Calculated properties

compound & space group & system & theory & remark & substitutional energy [eV] \\
\hline
Pt$_{2}$PdAl & P4/mbm & mercury replacing aluminum, substitution level 1/8 & rev-vdW-DF2 & doubtful: it includes the strain energy of another functional's geometry & 3.02 \\